monoclinic cesium bismuth oxide Cs4Bi2O5 (Cm) was studied in LAK, where its electron effective mass equals 1.32 m_e.

Within PBEsol, rhombohedral RbLi2SbBr6 (R-3) is found to have an electron effective mass of 0.72 m_e.

monoclinic ZrSn2S5Se (Cm) was studied in r2SCAN (remark: doubtful), where its electron effective mass equals 0.98 m_e.

tetragonal cadmium tin lead phosphide Cd2SnPbP4 (I-4) was studied in HSE06, where its electron effective mass equals 0.05 m_e.

TiSn3S8 (P2/m) was studied in r²SCAN+D3(BJ), where its electron effective mass equals 0.75 m_e.

Within HSE06, a sheet of Tl2ReBr6 (C2/m) (2 layers) (remark: not the ground state) is found to have an electron effective mass of 0.79 m_e.

A nanosheet of orthorhombic bismuth telluride Bi2Te3 (Pnma) (layer count 1) was studied in r²SCAN+rVV10 (remark: doubtful), where its electron effective mass equals 0.12 m_e.

Within LAK, Cu3ScIn2O6 (C2/m) is found to have an electron effective mass of 0.62 m_e.